Calculated properties

clean cobalt (0001) surface, full inhibitor layer of 3-hexyne (bound by hexyne → C6H9* + ½ H2), surface cell area 1.47 nm², 3.4 molecules nm⁻² by r²SCAN+rVV10 -> mean carbon-cobalt bond length to the surface 2.06 Å, mean charge of a molecule's largest adsorbed fragment from Bader analysis -0.87 e, dipole moment change per cell with respect to the uninhibited surface (positive end outward = positive) 1.46 e Å